Calculations on tetragonal CsCa2Cr2H11 in I4/mmm, #139 with r²SCAN yield an average spin moment per Cr atom including induced moments of 3 μ_B.

With r²SCAN+U, we obtain for monoclinic AgMo(SO4)2 in C2/m, #12 an average spin moment per Mo atom including induced moments of 3 μ_B.

Calculations on CrCoP in Pnma with r²SCAN yield an average spin moment per Cr atom including induced moments of 2.82 μ_B and an average spin moment per Co atom including induced moments of 0.38 μ_B.

Calculations on cubic LuCu3Fe4O12 in Im-3, #204 with r²SCAN yield an average spin moment per Fe atom including induced moments of 4.62 μ_B.

Calculations on trigonal Sr3Cu2RhO9 in P-3m1, #164 with r²SCAN (remark: With all its spins parallel, the crystal lies 35 meV per spin above this order in r2SCAN, which is far less than in the model. So its spins don't follow the model, and none of these values can be relied on) yield an average spin moment per Cu atom including induced moments of 0.77 μ_B and an average spin moment per Rh atom including induced moments of 3 μ_B.

With r²SCAN, we obtain for triclinic CsTcH2F8 in P-1, #2 an average spin moment per Tc atom including induced moments of 2 μ_B.

With r²SCAN, we obtain for tetragonal ScTiSn in P4/nmm, #129 an average spin moment per Ti atom including induced moments of 0.88 μ_B.

With r²SCAN, we obtain for monoclinic Ca2SnMoO6 in P2_1/c, #14 an average spin moment per Mo atom including induced moments of 2 μ_B.

With r²SCAN+U, we obtain for monoclinic Na3Ni2FeO6 in C2/m, #12 an average spin moment per Ni atom including induced moments of 1 μ_B and an average spin moment per Fe atom including induced moments of 5 μ_B.

With r²SCAN+U, we obtain for Eu2Cu6P5 in I4/mmm an average spin moment per Eu atom including induced moments of 6.94 μ_B.

With r²SCAN, we obtain for orthorhombic CaRu2O6 in Pnma, #62 an average spin moment per Ru atom including induced moments of 2.33 μ_B.

With r²SCAN, we obtain for trigonal RaFeIO6 in P312, #149 an average spin moment per Fe atom including induced moments of 5 μ_B.

Calculations on CuAsO4 in I41md with r²SCAN yield an average spin moment per Cu atom including induced moments of 2 μ_B.

With r²SCAN, we obtain for monoclinic Na2Cr2TiS6 in C2/m, #12 an average spin moment per Cr atom including induced moments of 3 μ_B.

With r²SCAN, we obtain for tetragonal V5MnRu2 in I4/mmm, #139 an average spin moment per Mn atom including induced moments of 1.14 μ_B.

With r²SCAN+rVV10, we obtain for Rb2OsBr4Cl2 in C2/m an average spin moment per Os atom including induced moments of 2 μ_B.